First-principles data

[RPBE ΔSCF on r²SCAN+rVV10 geometries] clean Ir(111) surface, surface Ir atom (bonded to 9 Ir, and to Cl of the adsorbate; 0.1 Å above the adsorbate-free surface's top heavy atom; one of 2 alike) beside intact adsorbed WOCl4, adsorbed at an areal density of 0.98/nm² (remark: its lab check passed, but had no case like this; partly dissociated, with a bond stretched by over 18%; at best metastable, as a reacted form is lower): Ir 4f7/2 core-level binding energy relative to EF (calibrated against one experimental peak) = 60.60 eV, iridium 4f7/2 core-electron binding energy shift (ΔCEBE) from the same level in the substrate = -0.21 eV